Calculated properties

The N–Li complex (N_O–Li_Zn) in InGaZnO4 (#10) (Ga and Zn ordered in rows, charge +3, C1 symmetry, local vibrational mode: the 2nd highest of 3 found about its light atoms, an asymmetric O-N-O stretch) was studied in r2SCAN meta-GGA (remark: further local modes may be missing), where its fraction of the mode's kinetic energy localized on the defect's N atom equals 0.59, its modal KE fraction (O neighbour, 1.40 Å from defect N) equals 0.20, its modal KE fraction (O neighbour, 1.33 Å from defect N) equals 0.11 and its fraction of the mode's kinetic energy localized on the defect's Li atom equals 0.03.

C on O's site next to C on O's site in monoclinic HfO2 (P21/c) (charge +1, at a 3-fold site of O, C1 symmetry, local vibrational mode: the only one, mainly a stretch of C-C) was studied in r2SCAN meta-GGA, where its mode kinetic energy fraction on the second of the defect's two C atoms equals 0.51 and its fraction of the mode's kinetic energy on one of the two C atoms of the defect equals 0.49.

Within r2SCAN meta-GGA, the H–vacancy complex (H_i–V_Si) in zinc-blende SiGe (an ordered alloy, charge -1, C3v symmetry, local vibrational mode: the 2nd highest of 2, a bend or wag of H across its bond to Ge, 2-fold degenerate) (remark: the ground state's spin is unsure; another spin is lower in r2SCAN) is found to have a fraction of the mode's kinetic energy localized on the defect's H atom of 0.89 and a fraction of the mode's kinetic energy on a nearby Si atom of 0.03.

Ge on Al's site next to interstitial H in α-Al2O3 (R-3c) (charge 0, C3 symmetry, local vibrational mode: the 2nd highest of 2, a bend or wag of H across its bond to Ge, 2-fold degenerate) was studied in r2SCAN meta-GGA, where its fraction of the mode's kinetic energy localized on the defect's H atom equals 0.92.

Mg on Si's site in 4H-SiC (P63mc) (4H polytype, charge -2, C3v symmetry, local vibrational mode: the highest of 4, mostly of atoms other than the defect's Mg, 2-fold degenerate) was studied in r2SCAN meta-GGA (remark: may lie within the host's longitudinal optical band), where its fraction of the mode's kinetic energy on a C atom 2.08 Å from the defect's Mg atom (largest fraction among 3 such atoms) equals 0.20, its mode KE fraction on one C at 2.08 Å from defect Mg (2nd highest of 3 values) equals 0.18, its kinetic energy fraction of the mode localised on the 3rd largest contributor of the 3 C neighbours at 2.08 Å from the defect Mg equals 0.17 and its squared amplitude of the normalized mass-weighted eigenvector on a C atom 2.09 Å from the defect Mg equals 0.04.

Si on Zr's site next to interstitial H in monoclinic ZrO2 (P21/c) (charge -1, C1 symmetry, local vibrational mode: the 2nd highest of 6, a bend or wag of H across its bond to Si) was studied in r2SCAN meta-GGA, where its fraction of the mode's kinetic energy localized on the defect's H atom equals 0.50, its modal KE fraction (O neighbour, 1.63 Å from defect Si) equals 0.26, its fraction of the mode's kinetic energy localized on the defect's Si atom equals 0.10 and its modal KE fraction (O neighbour, 1.64 Å from defect Si) equals 0.10.

Within r2SCAN meta-GGA, the F–C complex (F_i–C_i) in c-Si (charge 0, Cs symmetry, local vibrational mode: the 2nd highest of 3) is found to have a fraction of the mode's kinetic energy localized on the defect's C atom of 0.78, a squared amplitude of the normalized mass-weighted eigenvector on a Si atom 1.65 Å from the defect F of 0.10, a squared amplitude of the normalized mass-weighted eigenvector on a Si atom 1.87 Å from the defect C of 0.07, a squared amplitude of the normalized mass-weighted eigenvector on a Si atom 1.85 Å from the defect C of 0.05 and an angle of the mode eigenvector to a ⟨111⟩ axis at the defect's carbon atom of 1 °.

The C–Al complex (C_O–Al_In) in bixbyite In2O3 (#206) (charge +4, C1 symmetry, local vibrational mode: the 3rd highest of 7 found about its light atoms) was studied in r2SCAN meta-GGA (remark: further local modes may be missing), where its fraction of the mode's kinetic energy on an O atom 1.28 Å from the defect's C (larger fraction of 2 such atoms) equals 0.31, its proportion of the vibrational mode's kinetic energy carried by an O neighbour 1.28 Å away from the C of the defect (lesser share of 2 such neighbours) equals 0.29, its fraction of the mode's kinetic energy localized on the defect's C atom equals 0.20, its fraction of the mode's kinetic energy localized on the defect's Al atom equals 0.14 and its modal KE fraction (O neighbour, 1.75 Å from defect Al) equals 0.05.

Mg on Si's site next to Ti on Si's site in beta-Si3N4 (P63/m) (charge -2, C1 symmetry, local vibrational mode: the 4th highest of 4, mostly of atoms other than the defect's Mg, in a phonon gap) was studied in r2SCAN meta-GGA, where its modal KE fraction (N neighbour, 1.95 Å from defect Mg) equals 0.36, its fraction of the mode's kinetic energy on a nearby Ti atom equals 0.11, its fraction of the mode's kinetic energy on a nearby Si atom (larger contribution of 2 such atoms) equals 0.08, its fraction of the mode's kinetic energy localized on the defect's Mg atom equals 0.03 and its fraction of the mode's kinetic energy on a nearby Si atom (smaller contribution of 2 such atoms) equals 0.03.

The Mg–B complex (Mg_Ga–B_Ga) in wurtzite GaN (#186) (charge -1, C1 symmetry, local vibrational mode: the 4th highest of 8, in a phonon gap) was studied in r2SCAN meta-GGA, where its modal KE fraction (N neighbour, 1.67 Å from defect B) equals 0.20, its modal KE fraction (N neighbour, 1.59 Å from defect B) equals 0.17, its modal KE fraction (N neighbour, 1.69 Å from defect B) equals 0.16, its fraction of the mode's kinetic energy localized on the defect's B atom equals 0.13, its modal KE fraction (N neighbour, 1.71 Å from defect B) equals 0.06 and its fraction of the mode's kinetic energy on a nearby Mg atom equals 0.03.

Within r2SCAN meta-GGA, a Si antisite on the Hf site (Si_Hf) in zircon-type HfSiO4 (charge 0, Cs symmetry, local vibrational mode: the highest of 4, mostly of atoms other than the defect's Si, in a phonon gap) (remark: the structure may be metastable in r2SCAN) is found to have a fraction of the mode's kinetic energy on a nearby Si atom (2nd largest contribution among 3 such atoms) of 0.03 and a mode kinetic energy fraction on the 3rd-largest contributor of 3 nearby Si atoms of 0.02.

Within r2SCAN meta-GGA, a P antisite on the Ga site (P_Ga) in 3C-GaP (charge +2, Td symmetry, local vibrational mode: the only one found about its light atoms, 3-fold degenerate) (remark: further local modes may be missing; may lie within the host's longitudinal optical band) is found to have a fraction of the mode's kinetic energy localized on the defect's P atom of 0.49, a max. E_kin(atom)/E_kin(mode) among the 4 P atoms at 2.25 Å from the defect P of 0.09, a fraction of the mode's kinetic energy on one P atom 2.25 Å from the defect P (2nd largest among 4 such atoms) of 0.09, a KE_atom/KE_mode for P at 2.25 Å from the defect P (rank 3 of 4 such atoms, largest share first) of 0.09 and a mode kinetic energy fraction on the 4th largest contributor of the 4 P neighbors 2.25 Å from the defect's P of 0.09.

Within r2SCAN meta-GGA, the C–Al complex (C_Si–Al_Si) in α-quartz SiO2 (charge -1, C1 symmetry, local vibrational mode: the 2nd highest of 5, in a phonon gap) is found to have a modal KE fraction (O neighbour, 1.43 Å from defect C) of 0.33, a fraction of the mode's kinetic energy localized on the defect's C atom of 0.23, a modal KE fraction (O neighbour, 1.41 Å from defect C) of 0.14, a fraction of the mode's kinetic energy on a nearby Si atom (larger contribution of 2 such atoms) of 0.12, a fraction of the mode's kinetic energy on a nearby Si atom (smaller contribution of 2 such atoms) of 0.03 and a tilt of the defect C atom's oscillation direction away from the c-axis of 59 °.

The H–P complex (H_i–P_Se) in 2H-WSe2 (2H polytype, at the measured lattice, charge 0, C3v symmetry, local vibrational mode: the highest of 4, mainly a stretch of P-H) was studied in r2SCAN meta-GGA, where its fraction of the mode's kinetic energy localized on the defect's H atom equals 0.97, its fraction of the mode's kinetic energy localized on the defect's P atom equals 0.03 and its tilt of the defect H atom's oscillation direction away from the c-axis equals 0 °.

The H–vacancy complex (H_i–V_Hf) in HfZrO4 (#7) (polar orthorhombic phase, Hf and Zr in alternate (001) planes, charge -3, C1 symmetry, local vibrational mode: the highest of 2, mainly a stretch of O-H) was studied in r2SCAN meta-GGA, where its fraction of the mode's kinetic energy localized on the defect's H atom equals 0.94 and its modal KE fraction (O neighbour, 0.97 Å from defect H) equals 0.06.

The vacancy–N complex (V_Ga–N_O) in β-Ga2O3 (#12) (charge +4, at a 4-fold site of Ga and a 4-fold site of O, C1 but nearly Cs symmetry, local vibrational mode: the 2nd highest of 3) was studied in r2SCAN meta-GGA, where its fraction of the mode's kinetic energy localized on the defect's N atom equals 0.74, its fraction of the mode's kinetic energy on an O atom 1.26 Å from the defect's N (larger fraction of 2 such atoms) equals 0.12 and its proportion of the vibrational mode's kinetic energy carried by an O neighbour 1.26 Å away from the N of the defect (lesser share of 2 such neighbours) equals 0.12.